Relaxed structures from a DFT study of V on Si's site at the Si core of the Lomer edge dislocation in SiC (F-43m)

They can include metastable forms and reference structures, such as a clean host or a free molecule. Learned potentials proposed many of the starting structures, and made any amorphous part.

The defect in the dipole's cell (C280Si279V, net moment 1 μB), relaxed in r2SCAN:
560
Lattice="15.3561 -15.482 -1.5404 15.3562 15.482 1.5401 0 0 12.3218" pbc="T T T"
Si 15.315 -13.82 0
C 13.917 -12.653 0
C 16.97 -12.725 -0.001
Si 15.748 -9.397 -0.001
Si 18.827 -9.439 -0.001
Si 12.738 -9.32 -0.001
Si 9.729 -9.208 0
C 14.277 -8.265 -0.001
C 17.313 -8.303 -0.001
C 20.431 -8.35 -0.001
C 8.187 -8.195 0
C 11.271 -8.208 -0.001
Si 6.649 -5.167 0.005
Si 9.728 -5.166 0.004
Si 12.735 -5.073 -0.001
Si 15.731 -4.989 -0.001
Si 18.82 -4.947 -0.001
Si 21.966 -4.878 -0.001
Si 25.121 -4.878 -0.001
C 8.19 -4.185 0.009
C 5.168 -4.076 0.015
C 11.197 -4.059 -0.001
C 14.164 -3.906 -0.001
C 17.214 -3.86 -0.001
C 20.339 -3.79 -0.001
C 26.748 -3.79 -0.001
C 23.544 -3.691 -0.001
Si 9.339 -1.043 0.006
Si 4.179 -0.678 0.001
Si 12.196 -0.679 -0.002
Si 1.126 -0.584 0
Si 15.249 -0.584 -0.001
Si 18.354 -0.516 0
Si 28.733 -0.516 0
Si 21.55 -0.364 0
Si 25.538 -0.365 0
Si 7.041 -1.03 0.053
C 15.068 -14.907 1.54
Si 14.074 -11.565 1.54
Si 17.124 -11.631 1.539
C 18.759 -10.557 1.539
C 15.665 -10.49 1.539
C 12.678 -10.375 1.54
Si 8.188 -7.186 1.542
Si 11.274 -7.189 1.541
Si 14.288 -7.197 1.539
Si 17.324 -7.191 1.539
Si 20.434 -7.201 1.539
Si 23.544 -7.205 1.539
C 6.64 -6.181 1.544
C 9.736 -6.18 1.543
C 12.778 -6.119 1.539
C 15.787 -6.082 1.539
C 18.867 -6.073 1.539
C 21.988 -6.033 1.539
Si 8.188 -3.178 1.549
Si 5.249 -3.021 1.549
Si 11.125 -3.02 1.541
Si 14.04 -2.822 1.539
Si 17.095 -2.758 1.54
Si 20.256 -2.666 1.54
Si 26.832 -2.666 1.54
Si 23.544 -2.536 1.54
C 9.605 -2.053 1.544
C 3.931 -1.76 1.54
C 12.445 -1.76 1.539
C 15.464 -1.671 1.54
C 18.558 -1.612 1.54
C 28.529 -1.612 1.54
C 21.771 -1.48 1.54
C 25.317 -1.48 1.54
Si 6.233 1.443 1.547
Si 10.14 1.436 1.54
Si 3.049 1.599 1.54
Si 13.326 1.597 1.54
Si 16.417 1.661 1.54
Si 19.438 1.757 1.54
Si 27.65 1.758 1.54
Si 22.255 2.085 1.54
Si 24.833 2.085 1.54
C 8.185 2.414 1.54
C 4.779 2.661 1.542
C 11.594 2.656 1.539
C 14.761 2.756 1.54
C 17.815 2.828 1.54
C 20.701 3.047 1.54
C 26.387 3.047 1.54
C 23.544 3.321 1.541
Si 9.753 5.948 1.54
Si 6.622 5.95 1.54
Si 12.902 6.039 1.54
Si 15.982 6.083 1.54
Si 18.993 6.161 1.54
Si 22.002 6.274 1.541
C 8.188 7.114 1.54
C 11.299 7.13 1.54
C 14.416 7.176 1.54
C 17.453 7.215 1.54
C 20.46 7.274 1.541
Si 18.988 10.399 1.547
Si 12.91 10.533 1.54
Si 15.996 10.489 1.541
C 14.515 11.621 1.54
C 17.563 11.57 1.542
C 6.77 -2.053 1.57
Si 15.315 -13.82 3.08
C 13.917 -12.653 3.08
C 16.969 -12.724 3.079
Si 15.748 -9.397 3.079
Si 18.827 -9.438 3.078
Si 12.739 -9.321 3.08
Si 9.73 -9.209 3.081
C 14.278 -8.266 3.08
C 17.313 -8.302 3.079
C 20.431 -8.349 3.079
C 8.188 -8.197 3.082
C 11.272 -8.21 3.081
Si 6.649 -5.166 3.084
Si 9.727 -5.165 3.083
Si 12.736 -5.074 3.08
Si 15.731 -4.989 3.08
Si 18.82 -4.947 3.08
Si 21.966 -4.878 3.08
Si 25.121 -4.878 3.08
C 8.188 -4.182 3.086
C 5.176 -4.065 3.086
C 11.198 -4.062 3.08
C 14.164 -3.907 3.08
C 17.215 -3.86 3.08
C 20.339 -3.79 3.08
C 26.749 -3.79 3.08
C 23.544 -3.691 3.08
Si 7.038 -1.037 3.092
Si 9.338 -1.04 3.082
Si 4.179 -0.677 3.08
Si 12.197 -0.678 3.079
Si 1.126 -0.583 3.08
Si 15.249 -0.584 3.08
Si 18.355 -0.516 3.08
Si 28.734 -0.516 3.08
Si 21.55 -0.364 3.08
Si 25.538 -0.364 3.08
C 5.897 0.38 3.081
C 10.478 0.377 3.079
C 2.8 0.515 3.08
C 13.576 0.514 3.079
C 16.664 0.575 3.08
C 19.761 0.672 3.08
C 27.328 0.673 3.08
C 22.726 1.068 3.081
C 24.363 1.068 3.081
Si 8.187 3.582 3.08
Si 4.906 3.767 3.08
Si 11.467 3.762 3.079
Si 14.607 3.849 3.08
Si 17.657 3.916 3.08
Si 20.609 4.099 3.081
Si 26.479 4.099 3.08
Si 23.544 4.287 3.081
C 6.596 4.788 3.08
C 9.778 4.786 3.079
C 12.97 4.921 3.079
C 16.066 4.99 3.08
C 19.053 5.106 3.081
C 22.013 5.268 3.081
C 25.075 5.269 3.081
Si 11.296 8.279 3.08
Si 14.404 8.287 3.08
Si 17.44 8.28 3.083
Si 20.458 8.292 3.083
C 9.743 9.448 3.08
C 12.864 9.407 3.08
C 15.941 9.397 3.081
C 18.949 9.356 3.086
Si 14.635 12.723 3.08
Si 17.69 12.658 3.081
C 16.268 13.811 3.08
C 15.069 -14.906 4.62
Si 14.075 -11.565 4.62
Si 17.125 -11.631 4.619
C 18.758 -10.556 4.618
C 15.665 -10.49 4.62
C 12.678 -10.375 4.621
Si 8.188 -7.185 4.622
Si 11.274 -7.189 4.622
Si 14.289 -7.198 4.62
Si 17.325 -7.192 4.62
Si 20.435 -7.201 4.62
Si 23.544 -7.205 4.62
C 6.641 -6.18 4.624
C 9.736 -6.179 4.623
C 12.78 -6.121 4.62
C 15.788 -6.082 4.62
C 18.867 -6.073 4.62
C 21.988 -6.034 4.62
Si 8.187 -3.175 4.625
Si 5.252 -3.018 4.623
Si 11.125 -3.019 4.62
Si 14.041 -2.823 4.62
Si 17.096 -2.759 4.62
Si 20.256 -2.666 4.62
Si 26.832 -2.666 4.62
Si 23.544 -2.536 4.62
C 9.605 -2.051 4.618
C 6.771 -2.047 4.619
C 3.931 -1.76 4.62
C 12.446 -1.76 4.619
C 15.464 -1.671 4.62
C 18.559 -1.612 4.62
C 28.529 -1.612 4.62
C 21.771 -1.48 4.62
C 25.317 -1.48 4.62
Si 6.232 1.441 4.616
Si 10.142 1.436 4.619
Si 3.049 1.599 4.62
Si 13.327 1.597 4.62
Si 16.417 1.661 4.62
Si 19.439 1.757 4.621
Si 27.65 1.758 4.62
Si 22.255 2.085 4.621
Si 24.833 2.085 4.621
C 8.186 2.414 4.619
C 4.779 2.661 4.618
C 11.595 2.656 4.619
C 14.762 2.756 4.62
C 17.815 2.829 4.621
C 20.701 3.047 4.621
C 26.387 3.047 4.621
C 23.544 3.322 4.621
Si 9.753 5.948 4.619
Si 6.622 5.951 4.619
Si 12.902 6.039 4.62
Si 15.982 6.081 4.621
Si 18.993 6.16 4.622
Si 22.002 6.273 4.622
C 8.188 7.114 4.619
C 11.299 7.13 4.62
C 14.416 7.176 4.62
C 17.452 7.212 4.622
C 20.46 7.271 4.622
Si 18.994 10.405 4.623
Si 12.911 10.533 4.62
Si 15.999 10.491 4.621
C 14.516 11.621 4.62
C 17.567 11.573 4.621
Si 15.316 -13.821 6.16
C 13.918 -12.653 6.161
C 16.973 -12.726 6.16
Si 15.749 -9.397 6.161
Si 18.828 -9.441 6.16
Si 12.738 -9.32 6.161
Si 9.729 -9.208 6.162
C 20.432 -8.35 6.16
C 14.278 -8.266 6.161
C 17.314 -8.304 6.16
C 8.188 -8.196 6.163
C 11.271 -8.208 6.162
Si 6.651 -5.162 6.163
Si 9.726 -5.162 6.162
Si 12.737 -5.075 6.159
Si 15.732 -4.989 6.16
Si 18.821 -4.947 6.16
Si 21.966 -4.878 6.16
Si 25.121 -4.878 6.16
C 8.189 -4.179 6.166
C 5.171 -4.07 6.157
C 11.201 -4.064 6.158
C 14.166 -3.908 6.16
C 17.215 -3.86 6.16
C 20.339 -3.79 6.16
C 26.748 -3.791 6.16
C 23.544 -3.692 6.16
Si 7.045 -1.032 6.152
Si 9.342 -1.04 6.157
Si 4.18 -0.677 6.158
Si 12.2 -0.679 6.159
Si 1.126 -0.584 6.16
Si 15.25 -0.584 6.16
Si 18.355 -0.516 6.161
Si 28.733 -0.516 6.16
Si 21.551 -0.364 6.161
Si 25.538 -0.364 6.161
C 5.899 0.384 6.153
C 10.481 0.378 6.157
C 2.801 0.515 6.16
C 13.577 0.514 6.16
C 16.664 0.575 6.16
C 19.761 0.672 6.161
C 27.328 0.673 6.161
C 22.726 1.068 6.161
C 24.363 1.068 6.161
Si 8.188 3.585 6.156
Si 4.906 3.77 6.155
Si 11.467 3.762 6.159
Si 14.607 3.849 6.16
Si 17.657 3.916 6.161
Si 20.609 4.099 6.162
Si 26.479 4.099 6.161
Si 23.544 4.287 6.162
C 6.596 4.79 6.158
C 9.779 4.787 6.159
C 12.97 4.921 6.16
C 16.066 4.99 6.161
C 19.053 5.106 6.162
C 22.014 5.268 6.162
C 25.075 5.268 6.162
Si 11.296 8.279 6.16
Si 14.404 8.287 6.16
Si 17.441 8.281 6.161
Si 20.458 8.293 6.162
C 9.743 9.448 6.16
C 12.863 9.407 6.16
C 15.941 9.396 6.16
C 18.95 9.357 6.161
Si 14.636 12.723 6.16
Si 17.691 12.658 6.161
C 16.268 13.811 6.16
C 6.76 -2.057 7.647
C 15.068 -14.906 7.7
Si 14.075 -11.565 7.701
Si 17.126 -11.632 7.7
C 18.762 -10.56 7.7
C 15.666 -10.491 7.701
C 12.679 -10.375 7.701
Si 8.187 -7.183 7.703
Si 11.272 -7.186 7.702
Si 14.288 -7.197 7.701
Si 17.325 -7.192 7.7
Si 20.435 -7.202 7.7
Si 23.543 -7.206 7.7
C 6.64 -6.176 7.704
C 9.734 -6.176 7.704
C 12.778 -6.119 7.701
C 15.788 -6.082 7.7
C 18.867 -6.074 7.7
C 21.988 -6.034 7.7
Si 8.188 -3.151 7.701
Si 5.244 -3.021 7.692
Si 11.133 -3.02 7.696
Si 14.043 -2.822 7.7
Si 17.097 -2.759 7.7
Si 20.256 -2.666 7.701
Si 26.831 -2.666 7.701
Si 23.544 -2.536 7.701
C 9.621 -2.05 7.688
C 3.917 -1.768 7.692
C 12.451 -1.76 7.699
C 15.467 -1.671 7.7
C 18.56 -1.612 7.701
C 28.528 -1.612 7.701
C 21.772 -1.48 7.701
C 25.316 -1.48 7.701
Si 10.146 1.433 7.698
Si 6.256 1.459 7.677
Si 3.054 1.599 7.698
Si 13.328 1.596 7.7
Si 16.417 1.661 7.701
Si 19.439 1.757 7.701
Si 27.65 1.758 7.701
Si 22.255 2.085 7.701
Si 24.833 2.085 7.701
C 8.18 2.421 7.695
C 4.783 2.667 7.692
C 11.595 2.657 7.699
C 14.762 2.756 7.7
C 17.815 2.828 7.701
C 20.701 3.047 7.702
C 26.388 3.047 7.701
C 23.544 3.321 7.702
Si 6.622 5.95 7.699
Si 9.753 5.947 7.7
Si 12.902 6.039 7.7
Si 15.982 6.083 7.701
Si 18.993 6.161 7.702
Si 22.002 6.274 7.702
C 8.188 7.113 7.7
C 11.299 7.13 7.7
C 14.416 7.176 7.701
C 17.453 7.215 7.702
C 20.46 7.273 7.703
Si 18.992 10.403 7.699
Si 12.91 10.533 7.701
Si 15.997 10.489 7.7
C 14.515 11.62 7.7
C 17.563 11.57 7.699
Si 15.317 -13.821 9.241
C 13.919 -12.653 9.241
C 16.974 -12.727 9.24
Si 15.748 -9.397 9.241
Si 18.828 -9.441 9.24
Si 12.738 -9.32 9.241
Si 9.729 -9.208 9.242
C 20.432 -8.35 9.241
C 14.277 -8.265 9.241
C 17.314 -8.304 9.24
C 8.187 -8.196 9.242
C 11.271 -8.208 9.242
Si 6.649 -5.158 9.242
Si 9.723 -5.157 9.241
Si 12.735 -5.072 9.241
Si 15.731 -4.989 9.24
Si 18.82 -4.947 9.241
Si 21.966 -4.878 9.241
Si 25.121 -4.879 9.241
C 8.183 -4.165 9.242
C 5.176 -4.058 9.244
C 11.197 -4.058 9.24
C 14.164 -3.907 9.24
C 17.215 -3.86 9.241
C 20.339 -3.79 9.241
C 26.748 -3.791 9.241
C 23.544 -3.691 9.241
Si 9.327 -1.031 9.221
Si 4.158 -0.703 9.232
Si 12.197 -0.679 9.238
Si 1.123 -0.586 9.24
Si 15.25 -0.584 9.24
Si 18.355 -0.516 9.241
Si 28.732 -0.516 9.241
Si 21.55 -0.364 9.241
Si 25.538 -0.365 9.241
C 10.487 0.377 9.237
C 2.802 0.513 9.24
C 5.862 0.451 9.229
C 13.576 0.514 9.24
C 16.664 0.575 9.241
C 19.761 0.672 9.241
C 27.327 0.673 9.241
C 22.726 1.068 9.242
C 24.363 1.068 9.242
Si 8.185 3.586 9.24
Si 4.911 3.764 9.24
Si 11.466 3.761 9.24
Si 14.607 3.849 9.241
Si 17.657 3.916 9.242
Si 20.609 4.099 9.242
Si 26.479 4.099 9.242
Si 23.544 4.287 9.242
C 6.596 4.789 9.24
C 9.778 4.785 9.24
C 12.97 4.92 9.241
C 16.066 4.99 9.241
C 19.053 5.106 9.242
C 22.013 5.268 9.242
C 25.075 5.268 9.242
Si 11.296 8.279 9.241
Si 14.405 8.287 9.241
Si 17.442 8.283 9.242
Si 20.459 8.295 9.243
C 9.743 9.448 9.241
C 12.863 9.406 9.241
C 15.942 9.397 9.241
C 18.951 9.361 9.242
Si 14.633 12.722 9.241
Si 17.683 12.653 9.237
C 16.264 13.809 9.24
V 6.94 -1.058 9.329
C 15.069 -14.907 10.781
Si 14.075 -11.565 10.781
Si 17.125 -11.632 10.781
C 18.76 -10.558 10.781
C 15.666 -10.49 10.781
C 12.678 -10.375 10.781
Si 8.187 -7.183 10.782
Si 11.272 -7.186 10.781
Si 14.287 -7.196 10.781
Si 17.325 -7.192 10.781
Si 20.434 -7.201 10.781
Si 23.543 -7.205 10.781
C 6.64 -6.175 10.782
C 9.733 -6.175 10.781
C 12.778 -6.119 10.781
C 15.787 -6.082 10.781
C 18.867 -6.073 10.781
C 21.988 -6.034 10.781
Si 8.196 -3.177 10.792
Si 5.228 -3.039 10.799
Si 11.125 -3.015 10.779
Si 14.04 -2.822 10.78
Si 17.096 -2.758 10.781
Si 20.256 -2.666 10.781
Si 26.831 -2.666 10.781
Si 23.543 -2.536 10.781
C 9.602 -2.044 10.786
C 3.923 -1.766 10.786
C 12.446 -1.758 10.779
C 15.464 -1.671 10.781
C 18.559 -1.612 10.781
C 28.528 -1.612 10.781
C 21.771 -1.48 10.781
C 25.316 -1.48 10.781
Si 10.141 1.432 10.778
Si 6.266 1.451 10.797
Si 3.056 1.597 10.782
Si 13.326 1.596 10.78
Si 16.417 1.661 10.781
Si 19.438 1.757 10.782
Si 27.65 1.758 10.781
Si 22.255 2.085 10.782
Si 24.833 2.085 10.782
C 8.182 2.421 10.784
C 4.789 2.66 10.785
C 11.592 2.655 10.781
C 14.761 2.756 10.781
C 17.815 2.828 10.782
C 20.701 3.047 10.782
C 26.388 3.047 10.782
C 23.544 3.321 10.782
Si 6.622 5.95 10.781
Si 9.752 5.947 10.781
Si 12.902 6.038 10.781
Si 15.982 6.083 10.781
Si 18.993 6.161 10.782
Si 22.002 6.274 10.782
C 8.188 7.113 10.781
C 11.298 7.13 10.781
C 14.416 7.176 10.781
C 17.453 7.215 10.782
C 20.46 7.273 10.783
Si 18.994 10.407 10.782
Si 12.91 10.533 10.781
Si 15.997 10.49 10.781
C 14.515 11.62 10.781
C 17.564 11.572 10.781
C 6.754 -2.094 10.903
C 5.899 0.384 12.33
C 10.474 0.377 12.322
C 2.802 0.514 12.321
C 13.574 0.514 12.321
C 16.663 0.575 12.321
C 19.761 0.672 12.322
C 27.328 0.673 12.321
C 22.725 1.068 12.322
C 24.363 1.068 12.322
Si 8.188 3.586 12.324
Si 4.909 3.768 12.324
Si 11.466 3.761 12.321
Si 14.607 3.849 12.321
Si 17.657 3.916 12.322
Si 20.609 4.099 12.322
Si 26.479 4.099 12.322
Si 23.544 4.287 12.322
C 6.596 4.789 12.323
C 9.779 4.786 12.322
C 12.97 4.921 12.321
C 16.066 4.991 12.322
C 19.053 5.106 12.322
C 22.013 5.268 12.322
C 25.074 5.269 12.322
Si 11.296 8.279 12.321
Si 14.404 8.287 12.321
Si 17.442 8.283 12.322
Si 20.459 8.295 12.322
C 9.743 9.448 12.321
C 12.863 9.407 12.321
C 15.941 9.397 12.322
C 18.951 9.361 12.323
Si 14.633 12.722 12.321
Si 17.682 12.653 12.323
C 16.265 13.81 12.322
